compound; space group; system; method; remark; result
rutile titania; -; Au_i; r2SCAN with HSE06 band edges; "a lower state may be missing; spin-orbit coupling matters here, and is left out; less sure for a partly filled d or f shell; the host's gap is unsure"; "(3+/+) thermodynamic transition level above the valence band edge 1.87 eV; (3+/+) thermodynamic transition level below the conduction band edge 1.51 eV"
the 180° domain wall on (10-10) in wurtzite Al0.833Ca0.083Si0.083N; -; the zigzag inversion boundary IDB*, one random arrangement of 216 sites; LDA on r2SCAN+rVV10 geometries; not checked against measurements; "σDW 247 mJ/m²; mean Eb for domain wall motion by one step, wall kept flat 515 mJ/m²"
β-silicon nitride; -; Zr_Si, isotropic average, with 1e20 neutral defects per cm³; PBEsol (partly with r2SCAN force constants) + T-matrix and Boltzmann transport; "the same calculation in r2SCAN missed its lab check; may not be converged in the phonon mesh; this method makes the pure crystal's conductivity far too high"; "phonon heat conductivity at a temperature of 200 K 75.4 W/m-K; phonon heat conductivity at a temperature of 400 K 47.1 W/m-K; phonon heat conductivity at a temperature of 600 K 35.0 W/m-K"
a-InGaZnO (In:Ga:Zn = 3:1:2); -; "O atom (bonded to 3 In and 1 Zn; 2.89 Å from the defect) at an O vacancy holding one H (charge -1; as H on metal; the missing O was bonded to 3 In; nearest metals In at 1.5 Å, In at 2.2 Å, Ga at 2.5 Å, In at 2.7 Å and In at 3.5 Å)"; LAK on r2SCAN geometries; "such values missed their lab check; a learned potential made the glass; it may ionize in a larger cell; metals trap two of the electrons, and in HSE06 such forms are almost never as stable as charge +1; includes a lasting rearrangement of the glass"; NQCC C_Q for ¹⁷O 1.85 MHz
bare TiN(100); -; ordered monolayer of the phosphonic acid C12H27O3P (R-PO(OH)2 → RPO3* + H2, R = dodecyl), 3.2 molecules per nm², 2 per cell; rev-vdW-DF2; not checked against measurements; "SAM formation energy per molecule vs the unfunctionalized surface and gas-phase precursor (negative if exothermic) -3.90 eV; areal reaction energy ΔE/A (uncoated surface and gas as reference, ΔE < 0 favorable) -12.5 eV/nm²; work function of the bare surface 3.18 eV"
InGaZnO4 (IGZO); No. 10; V_Zn-V_Zn, Ga and Zn ordered in rows, charge -1, spin 1/2, about C1 symmetry, nucleus: Ga with 4 O at 1.83 to 1.88 Å, 3.96 Å from the atom with the most spin; DFT-HSE06; the isotropic part lacks core polarization; "⁶⁹Ga principal hyperfine coupling constant (smallest in magnitude) 0.02 MHz; gallium-69 hyperfine parameter along the principal axis of second-strongest coupling -0.03 MHz; largest-magnitude principal value of the ⁶⁹Ga hyperfine tensor 1.49 MHz"
MeSH adsorbed on bare Si(100), with buckled dimers (p(2×2)); -; coverage 0.85 per nm², reacted: split into CH3S (on Si) and H (on Si), 1 S-H bond opened; ωB97M-V//r2SCAN+rVV10; "the same calculation in r2SCAN+rVV10 missed its lab check; other products may be lower"; reactive chemisorption energy, gas-phase reference (negative = exothermic) -2.87 eV
Ta(NtBu)(NEt2)3 adsorbed on amorphous Al2O3 with 7.2 F per nm²; -; coverage 0.45 per nm², intact; r2SCAN+rVV10; "one small patch, and a learned potential made the glass; the surface is metastable, as it has a lower form; a bond of the surface opens"; "E_def(surface) 1.66 eV; deformation energy of the adsorbate 1.50 eV; interaction energy of the deformed adsorbate and surface -5.48 eV; change in nonlocal dispersion energy on adsorption -1.01 eV"
AlN in the NaCl (B1) structure containing 8.33% calcium and 8.33% zirconium on the metal sites; -; 0 GPa, Al40Ca4Zr4N48 quasirandom supercell, single configuration; r2SCAN+rVV10; -; "effective coordination number of aluminum 5.7; average length of bonds to Al 2.049 angstrom; effective coordination number of zirconium 5.8; average length of bonds to Zr 2.154 angstrom; effective coordination number of calcium 5.9; average length of bonds to Ca 2.249 angstrom"
t-zirconium dioxide; -; W_i; DD-RSH-CAM; "a lower state may be missing; spin-orbit coupling matters here, and is left out; less sure for a partly filled d or f shell; this method missed its lab check"; "(4+/2+) thermodynamic transition level above the valence band edge 3.72 eV; (4+/2+) thermodynamic transition level below the conduction band edge 2.95 eV"
polar Pca2₁ ZrO2 with cation-site Ga and anion-site F fractions of 3.12% and 1.56% respectively; -; no applied stress, one quasirandom Zr31GaO63F supercell, single-domain homogeneous reversal, Pbcm-mediated, O crossing from one side of the cation planes to the other; r2SCAN+rVV10; not checked against measurements; "ferroelectric switching barrier 121.7 meV per formula unit; end-point energy difference of the switching path (final minus initial) at fixed dopant arrangement 0.1 meV per formula unit; Psp (half the switching charge along c) 68.3 μC/cm2"
Cu3Au-type HfRh3; -; single-crystalline, (111) top surface, in-plane current with I ⟂ [10-1], specularity parameter p = 0 at all surfaces; r2SCAN + a Boltzmann size-effect model; "not checked against measurements; its bulk resistivity comes from a calculation that missed its lab check"; "thin-film resistivity at 295 K and 5 nm thickness 19.6 μΩ-cm; thin-film resistivity at 295 K and 10 nm thickness 15.4 μΩ-cm; thin-film resistivity at 295 K and 20 nm thickness 13.2 μΩ-cm"
the aqueous cleavage of the Si-Si bond of SiHF2-SiH3 (a cluster model of silicon) by HF; -; 3 further explicit waters, etchant at 1 mol/L, associative path; LC-ωPBE-D3(BJ)/SMD//B3LYP-D4; "this method missed its lab check; the change with temperature is unreliable"; base-10 logarithm of the per-bond Eyring rate in s⁻¹ at 80 °C and an etchant concentration of 1 mol L⁻¹ -2.2
Au (gold); No. 225; cleavage fracture on a (111) plane decorated with Sn_Au substitutional defects, tin sheet concentration 3.39/nm², equivalent to 1 in every 4 primitive planar cells, neutral supercell, split at an interlayer distance of 2.38 Å; PBEsol on rescaled r2SCAN geometries; the same calculation in r2SCAN missed its lab check; "change in relaxed cleavage energy per tin atom (energy of segregation from the crystal to the cleaved surface, negative means embrittlement) -0.75 eV; relative change in relaxed W_sep vs. the pure crystal -20.8 %"
gaseous NbF3; -; name: niobium trifluoride; ωB97M-V//ωB97X-D3(BJ); a ground state's spin is unsure; "Nb 4d contribution to the orbital from which the electron is removed in vertical ionisation 80 %; F 2p contribution to the orbital from which the electron is removed in vertical ionisation 14 %; fraction of the vertically ionized orbital outside the occupied free-atom shells 6 %; root-mean-square (RMS) radius of the orbital from which the electron is removed in vertical ionization 1.2 angstrom"
reaction Ru3(CO)12(g) → 3 Ru(s) + 6 C(s) + 6 CO2(g); -; -; rev-vdW-DF2; this method missed its lab check, putting depositions too far uphill; "electronic contribution to the reaction energy -5.62 eV; Gibbs reaction energy at 200 °C, all gases at 1 bar each -7.98 eV; Gibbs reaction energy at 300 °C, all gases at 1 bar each -8.47 eV; Gibbs reaction energy at 400 °C, all gases at 1 bar each -8.93 eV"
amorphous In-Ga-Zn oxide (In:Ga:Zn = 2:1:1); -; "In atom (bonded to 6 O; 2.69 Å from the defect) at interstitial H (charge -1; as a hydroxyl; nearest metals In at 2.6 Å, In at 2.7 Å, Zn at 2.8 Å, Ga at 2.8 Å and Zn at 3.2 Å)"; DFT-r2SCAN; "not checked against measurements; a learned potential made the glass; it may ionize in a larger cell; metals trap two of the electrons, and in HSE06 such forms are almost never as stable as charge +1; without the cell's charged background, about 0.2 eV higher per unit of positive charge; with the core hole its sign may differ"; "initial-state In 1s core-level binding energy shift relative to the In average in the defect-free film -0.23 eV; In 1s binding energy shift without final-state effects, relative to the same atom in the absence of the defect 0.04 eV"
a free-standing (101) film of 6 cation layers cut from tetragonal (P42/nmc) HfO2; -; indexed on a 3.6 × 3.6 × 5.2 Å cell, 1×2 cell, bare, doped with 1 Si for Hf per 89 Å² cell, dopants in the second cation layer; LDA on r2SCAN+rVV10 geometries; not checked against measurements; "Si substitution energy referenced to α-cristobalite (taken up) and monoclinic HfO2 (given off) 0.588 eV per Si; change in the vacuum level difference across the slab relative to the undoped slab (surface closer to the dopants minus surface farther away) -0.01 eV"
clean (10-10)-oriented slab of wurtzite ZnO; -; reaction Zn* + Hacac(g) → Zn(acac)* + H* (on O) at a top Zn atom (originally bonded to 3 O), 1.34 nm² surface cell; rev-vdW-DF2//r2SCAN+rVV10; not checked against measurements; reaction energy for uptake of the ligand -2.06 eV
P21/c ZrO2 with 6.25% of the cations replaced by Ce; -; εxx = εyy = 0% referred to the polar phase's (001) plane, this phase's own lowest-energy orientation, one SQS realization, Zr30Ce2O64; r2SCAN+rVV10; not checked against measurements; "mean static relative permittivity at constant strain 20.7; static κ normal to the film at fixed strain, long axis out-of-plane, 2-fold axis in-plane 17.4; tr(ε∞)/3 5.03; lowest principal clamped static permittivity ε^S 17.1; intermediate principal low-frequency dielectric constant at constant strain, ionic plus electronic 22.0; maximum principal value of the clamped static dielectric tensor (constant strain) 23.0"
beta-Ga2O3; C2/m; interstitial N, net spin 0 μB at charge +3 and 1 μB at charge +2, in a metastable form at charge +3; DFT-r2SCAN; the same atoms are lower as another defect; "configuration coordinate displacement ΔQ for the +3/+2 transition 2.97 amu^½ Å; maximum atomic displacement between charge states +3 and +2 0.20 angstrom"
cubic yttria; No. 206; H_i, charge 0, spin 1/2, about C3 symmetry, nucleus: Y with 6 O at 2.27 to 2.29 Å, 4.38 Å from the atom with the most spin, mean of 3 alike; DFT-HSE06; this charge is never the stable one; "Voronoi atomic spin population ρ 0.002 electrons; atomic p spin population ρp (PAW sphere) 0.002 electrons; d-orbital spin population in the atom's PAW sphere 0.001 electrons; f-orbital spin population in the atom's PAW sphere 0.001 electrons"
amorphous SiO2 dried to 1.4 free OH per nm², with strained Si atoms exposed; -; reaction O-H* + SiHCl3 → O-SiHCl2* + HCl, 1.45 nm² supercell, gas pressure 10 Pa; transition-state theory on r2SCAN+rVV10; "this method missed its lab check on sticking probabilities; a higher saddle may lie on the way; one patch of a glass that a learned potential made; the slab has a lower form; with estimated vibrations"; "log10(ν / s⁻¹) of the reaction out of the adsorbed state at 250 °C 11.5; lg(k/s⁻¹) for the reaction starting from the adsorbed state, 250 °C 3.0"
surface reaction IrF* → Ir* + F* on the Al/Ir-terminated IrAl(110) surface; -; -; rev-vdW-DF2; this method missed its lab check; transition-state energy relative to the adsorbed reactant 1.03 eV